DFT results

compound  symmetry  system  theory  softest optical mode frequency at q = 0 (negative if unstable) [cm^-1]
MgCd3SSe3  R3m  +2% biaxial strain in the (0001) plane, other dimensions held  DFT (PBEsol)  30.73
tetragonal Ag₂MgGeS₄  I4̄2m, #121  -  DFT-LDA  41.50